First-principles data

r2SCAN molecular dynamics predicts that the recoil ejection of Al from the surface of (110)-oriented aluminum with 2.2 × 10¹⁴ oxygen atoms/cm² added to its bare surface (kick along the outward normal to Al, 6 Al-Al and 2 Al-O bonds to the surface, 1.29 Å below the highest atom, 0.90 nm² cell at 0 K) (remark: not checked against measurements) has an est. post-escape outward K.E. of Al (recoil energy 8.335 eV) of 0.04 eV.